Computed values

monoclinic HfO2(-111) with a hydroxylated surface of 2.3 μ1-OH and 2.3 bridging OH per nm², in which 0.8 OH per nm² were replaced by Cl, recoil ejection of Hf from the surface, kick along the outward normal to the Hf atom, which has 6 Hf-O and 1 Hf-Cl bonds to the surface and lies 1.91 Å below the highest atom, 1.31 nm² cell at 0 K, one trajectory after a recoil of 23.75 eV, the departing fragment being the kicked atoms with any ligands that hung on them, less any that have broken away | r2SCAN molecular dynamics | peak force opposing the fragment's departure 8.60 eV/Å | height gained by the departing fragment at the maximum pull-back force 2.24 angstrom